Calculated properties

DFT (r2SCAN) predicts that Pd3As in I-4 has an average Bader volume per Pd atom of 15.8 Å^3 and an average Bader volume per As atom of 13.8 Å^3.

DFT (r2SCAN) gives dithorium oxide phosphate in No. 64 an average Bader volume per Th atom of 18.3 Å^3, an average Bader volume per P atom of 2.8 Å^3 and an average Bader volume per O atom of 17.7 Å^3.

hybrid DFT (HSE06) predicts that CaCo$_{2}$CuF$_{8}$ in No. 65 has a calculated energy band gap of 3.32 eV.

r²SCAN+U gives CrCu$_{3}$F$_{12}$Rb$_{2}$ in No. 12 a total magnetic moment per atom of 0.06 μB/atom.